Calculated properties

hybrid DFT (HSE06) run on IGZO (space group P2/m, No. 10), interstitial fluorine atom next to an interstitial hydrogen atom, Ga and Zn ordered in rows, charge +1, spin 1/2, about C1 symmetry, nucleus: Ga with 5 O at 1.88 to 2.07 Å, 1.91 Å from the atom with the most spin (remark: a lower, rearranged state exists; the isotropic part lacks core polarization) finished: A_iso(⁶⁹Ga) = -99.6 MHz, axial hyperfine coupling constant b of ⁶⁹Ga (with A∥ = a + 2b) = -2.70 MHz